## Pd₄KSe₂Br₄ [P4̄2m, tetragonal], (0 0 1)-oriented surface, slab: large
RPBE results
remark: relaxed again to a volume 11% larger than its try's
adsorption energy of atomic oxygen at the GGA-RPBE level: 3.45 eV

## Re₄V₃Nb [I4/mmm, tetragonal]
r2SCAN results
ρ: 14.25 g/cc
ΔE vs. competing phases: 44 meV atom⁻¹
cohesive energy: 6.70 eV atom⁻¹
DOS at the Fermi level: 0.39 per eV per atom

## Bi2In3OF13 [P-1], start: r²SCAN
GW (G0W0@r²SCAN) results
calculated band-gap energy: 4.3 eV

## Cu₃K₃Sb₂ [R3̄m, rhombohedral], compare: mixture
BEEF-vdW results
formation energy calculated with the BEEF-vdW functional: -0.284 eV atom⁻¹
formation energy uncertainty from the BEEF-vdW ensemble: 0.101 eV atom⁻¹
uncertainty in the energy above the competing-phase mixture: 55 meV atom⁻¹
fraction of the ensemble in which it is lower in energy than the mixture of competing phases: 42 %

## HgMgTe₂ [I4̄2d, tetragonal]
G0W0 with spin-orbit coupling results
calculated band-gap energy: 1.7 eV

## W₁₀S₁₉ [Pmc2₁, orthorhombic]
r²SCAN+rVV10 results
calculated band-gap energy: 0.2 eV

## MgGdBO₄ [Pnma, orthorhombic], U: 5, valence: 3
r²SCAN+U, with Gd³⁺ and U = 5 eV results
energy position of the topmost occupied 4f state from r²SCAN+U: -5.0 eV
energy position of the first unoccupied 4f state from r²SCAN+U: 6.7 eV

## Ta₃Ti₄Al₃Ca₁₀Si₁₀O₅₀ [P1̄, triclinic]
G0W0 with the Bethe-Salpeter equation (from r²SCAN) results
calculated optical energy gap from BSE on top of G0W0: 4.28 eV
calculated binding energy of the exciton associated with the optical gap: 1.28 eV

## BeZn₃Se₄ [P4̄3m, cubic]
the study of doping limits (r²SCAN+rVV10, against HSE06's band edges) results
CBM energy minus n-type Fermi-level pinning energy: 0.51 eV

## In2Cr3O12 [Ia-3d]
r2SCAN results
E_form: -1.8 eV atom⁻¹

## PaMg₂N₃ [C2/m, monoclinic]
r2SCAN results
shear modulus of elasticity: 68 GPa
Young's modulus (Y): 176 GPa

## Pa₃CsO₈ [R3̄m, rhombohedral], (0001)-oriented surface
r²SCAN+rVV10 results
surface energy per unit area: 0.6 J m⁻²